Simulation summary

vacant N site near the boundary between Al2O3 and Al0.25Ga0.75N(0001), Al0.25Ga0.75N side of interface 2, the N-face (000-1) of Al0.25Ga0.75N facing Al2O3, 6.1 Å in, 1 Al and 3 Ga neighbours by DFT (r2SCAN) (remark: one site in one model; the same calculation in HSE06 missed its lab check) -> thermodynamic charge-state transition energy (+3/+1) from the valence band top of Al0.25Ga0.75N 0.11 eV, thermodynamic charge-state transition energy (+1/0) from the valence band top of Al0.25Ga0.75N 2.61 eV
an N vacancy near the interface of Si3N4 on the polar faces of Al0.25Ga0.75N, 5.5 Å into the amorphous Si3N4 from interface 1, the metal face, (0001), of Al0.25Ga0.75N against Si3N4, at a site bonded to 3 Si by hybrid DFT (HSE06) (remark: one site in one model; a metastable level; the defect moves or rebonds away from this site; this method missed its lab check) -> thermodynamic charge-state transition energy (+1/0) from the valence band top of Al0.25Ga0.75N 3.21 eV, EC − Et (+1/0, Al0.25Ga0.75N) 0.51 eV, Fermi level above the amorphous Si3N4 VBM at which charge states +1 and 0 have equal formation energy 2.69 eV, EC − Et (+1/0, a-Si3N4) 1.75 eV, thermodynamic charge-state transition energy (0/-1) from the valence band top of Al0.25Ga0.75N 1.90 eV, EC − Et (0/-1, Al0.25Ga0.75N) 1.82 eV
V_N near the SiO2/Al0.25Ga0.75N interface on the polar faces of Al0.25Ga0.75N, Al0.25Ga0.75N side of interface 2, the N-face (000-1) of Al0.25Ga0.75N facing SiO2, 5.9 Å in, 2 Al and 2 Ga neighbours by hybrid DFT (HSE06) (remark: one site in one model; a metastable level; not converged with the cell's size; an unsure charge correction; this method missed its lab check) -> thermodynamic charge-state transition energy (+3/+2) from the valence band top of Al0.25Ga0.75N 1.11 eV, EC − Et (+3/+2, Al0.25Ga0.75N) 2.61 eV, Fermi level above the amorphous SiO2 VBM at which charge states +3 and +2 have equal formation energy 2.07 eV, EC − Et (+3/+2, a-SiO2) 5.40 eV, thermodynamic charge-state transition energy (+2/+1) from the valence band top of Al0.25Ga0.75N 1.07 eV, EC − Et (+2/+1, Al0.25Ga0.75N) 2.65 eV